DFT (PBEsol) gives neutral Cu_Au in rhombohedral Au1 Cu1 Ni4 Sn2 [R-3m, No. 166] (32-atom host supercell) a mean outward shift of the defect site's first shell of neighbours of -0.075 Å and a largest shift of a host atom of 0.092 Å. DFT (PBEsol) gives the (100) surface of WMo5 [C2/m] (7.7 Å film) a work function of 4.27 eV. PET-OMat-S+D3(BJ) (machine-learned potential) gives a rhombohedral Mg1 S1 Se4 Zn4(11-20) slab [R3m, No. 160] (d_slab = 6.0 Å) a surface energy of 0.59 J/m². DFT (PBEsol) predicts that HfCoGa [P-62m] has a volume of 14.9 Å³ per atom. PET-OMat-S (machine-learned potential) predicts that MnFe2Ni3 [Pmmm] has a formation energy of -0.04 eV per atom. HSE06@PBE gives the (001) surface of rock-salt LiBr [Fm-3m] (8.3 Å film) an electron affinity of 1.46 eV. DFT (PBEsol) predicts that an orthorhombic C1 Nb1 S1 Ta1(010) slab [Imm2, No. 44] (d_slab = 7.9 Å) has a surface energy of 2.65 J/m². When Te (P3121) is measured, the work function is 4.73 eV (approximate, photoelectric threshold). r2SCAN meta-GGA gives the (10-11) surface of trigonal Te [P3121] (19.2 Å film) a work function of 4.80 eV.